First-principles data

Q: What does rVV10 give for the (10-10) surface of hcp Y (space group P63/mmc) (12.5 Å film) (remark: doubtful: it includes the strain energy of another functional's geometry)?
A: The γ$_{surf}$ is 1.09 J/m2.

Q: What does rigid-ion Morse (force field) give for orthorhombic ordered Ge$_{0.5}$Si$_{0.5}$O$_{2}$ (100) (space group Pmn2$_{1}$, #31) (4.1-Å-thick slab)?
A: The γ$_{surf}$ is 2.67 J/m2.

Q: What does optB88-vdW give for orthorhombic TiWSi$_{4}$ (110) (space group F222, #22) (4.0-Å-thick slab) (remark: doubtful: it includes the strain energy of another functional's geometry)?
A: The γ$_{surf}$ is 2.18 J/m2.

Q: What does DFT (PBEsol) give for orthorhombic Nb$_{3}$CN$_{2}$ (010) (space group Immm, #71) (4.4-Å-thick slab) (remark: doubtful: it includes the strain energy of another functional's geometry)?
A: The γ$_{surf}$ is 1.45 J/m2.